Calculations on a C atom (bonded to 3 H and Al, and to Hf of the surface) of intact adsorbed AlMe3 on bare monoclinic HfO2(-111) (coverage 0.76 per nm²) with r2SCAN ΔSCF on r2SCAN+rVV10 geometries (remark: not checked against measurements) yield a C 1s BE shift from the vapor-phase AlMe3 value for C with bonds to 3 H and Al of -0.83 eV, a C 1s core-electron binding-energy shift excluding final-state relaxation, relative to C coordinated by 3 H and Al in gas-phase AlMe₃ of 0.61 eV and a screening (final-state) component of the C 1s XPS shift relative to C bonded to 3 H and Al in free Al(CH3)3 molecules of -1.44 eV.

With DFT-PBEsol, we obtain for tetragonal (P42/nmc) ZrO2 with Al on 3.12% of the cation sites and V on 3.12% of the cation sites (stress-free, one quasi-random Zr30AlVO64 cell) (remark: not checked against measurements) a minimum pseudocubic lattice parameter of 5.058 Å, a middle pseudocubic lattice parameter of 5.064 Å and a longest pseudocubic lattice constant of 5.175 Å.

Calculations on Ti(C$_6$H$_6$)(a) → Ti(a) + C$_6$H$_6$(a) on the Ti$_5$Si$_3$(0001) surface terminated by both Si and Ti with harmonic transition-state theory on RPBE//rev-vdW-DF2 (remark: the program warned about an electronic state) yield a log10 k$_f$(200 °C) in s⁻¹ of 1.6, a log10 k$_f$(300 °C) in s⁻¹ of 3.6, a log10 k$_f$(400 °C) in s⁻¹ of 5.0 and a base-10 logarithm of the per-site reverse rate constant in s⁻¹ at 300 °C and unit coverages of 7.7.

Calculations on ruthenium substituting for zirconium (RuZr) in monoclinic O$_2$Zr (charge -3, spin 1/2, about C1 symmetry, nucleus: O with 1 Ru at 2.06 Å and 3 Zr at 2.10 to 2.22 Å, 2.06 Å from the atom with the most spin) with r2SCAN on HSE06 geometries (remark: this charge is never the stable one; in a test radical the isotropic part was over 25% off the all-electron value) yield an isotropic hyperfine interaction with the oxygen-17 nucleus of -12.6 MHz and a ¹⁷O dipolar hyperfine coupling T (A∥ = a$_{iso}$ + 2T) of -7.40 MHz.

With RPBE//rev-vdW-DF2, we obtain for SiCl$_4$ adsorbed at Ni/Si-terminated NiSi(111) with 1.9 nm⁻² of pre-adsorbed dmap (1.54 nm² cell, dmap: 1-dimethylamino-2-propoxide) (remark: the same calculation in rev-vdW-DF2 missed its lab check on clean surfaces; the layer has a lower arrangement that the search missed; the clean surface's cell may differ in width) a ΔΔE_ads vs. clean surface (positive = weaker binding) of 0.11 eV.

Calculations on the reaction Fe* + 3 F* + HCl(g) → Fe vacancy + FeF2Cl(g) + HF(g) at a top Fe atom (originally bonded to 5 F) on FeF3(01-12) at its fivefold site (1.33 nm² cell) with rev-vdW-DF2//r2SCAN+rVV10 (remark: r2SCAN+rVV10 missed its lab check on which materials etch) yield a ΔE$_{rxn}$ per atom removed (overall reaction) of 3.58 eV.

With r2SCAN+rVV10//rev-vdW-DF2, we obtain for the loss of one H atom from adsorbed N$_2$H$_4$ to the Ru(0001) surface, leaving NH$_2$NH* and H*, at an oxygen precoverage of 5.9 atoms per nm² (cell cross-section 1.02 nm^2) (remark: the same calculation in rev-vdW-DF2 missed its lab check on clean surfaces' barriers; any barrier to entering the layer is left out) an E$_{TS}$ − E(gas-phase reactant) of -0.85 eV.

With LAK on r2SCAN geometries, we obtain for an O atom (bonded to 1 In and 3 Zn; to 3 Zn without the defect; 2.47 Å from the defect) at interstitial H (charge -1; as a hydroxyl; nearest metals In at 2.6 Å, Zn at 2.7 Å, In at 2.7 Å, Zn at 2.9 Å and Zn at 2.9 Å) in amorphous In-Zn oxide (In:Zn = 1:3) (remark: such values missed their lab check; a learned potential made the glass; it may ionize in a larger cell; metals trap two of the electrons, and in HSE06 such forms are almost never as stable as charge +1; includes a lasting rearrangement of the glass) a NQCC C_Q for ¹⁷O of -2.29 MHz.